## Ba2TlNbO6 (I4/m)
DFT-PBEsol results
remark: without LO-TO splitting
highest-frequency Γ mode without LO–TO splitting: 754 1/cm

## Sc3Pd2Zn (P4/mmm)
PET-OMat-S (machine-learned potential) results
remark: without LO-TO splitting
highest-frequency Γ mode without LO–TO splitting: 243 1/cm

## orthorhombic Rb3AgI2 (Immm)
hybrid DFT (HSE06) results
remark: without LO-TO splitting
highest-frequency Γ mode without LO–TO splitting: 70 1/cm

## trigonal La2YO3 (P-3m1), biaxial ε∥ = +2.4%, (0001) plane
MACE-MPA-0 (machine-learned potential) results
remark: without LO-TO splitting
highest-frequency Γ mode without LO–TO splitting: 318 1/cm